formula & symmetry & case & functional & result \\
\hline
FeBr$_3$ & R$\bar{3}$, No. 148 & calculated at 300 K & r2SCAN+U+rVV10 & lattice thermal conductivity κ$_L$ in the a direction 3.1 W/mK; κ$_L$,b 3.1 W/mK; lattice thermal conductivity along the c axis 0.67 W/mK \\
CoCl$_2$·2H$_2$O & C2/m, No. 12 & - & r2SCAN+U+rVV10 & calculated minimum vertical gap between the valence and conduction bands 3.49 eV \\
L10 MnIr & P4/mmm & - & r2SCAN & temperature derivative of thermal pressure in the a direction at 300 K 6.0 MPa/K; temperature derivative of thermal pressure in the b direction at 300 K 6.0 MPa/K; thermal pressure coefficient along the c axis at 300 K 5.8 MPa/K \\
Ba3Fe2Ge4O14 & C2 & - & r2SCAN+U and HSE06 & static dielectric constant 13.0 \\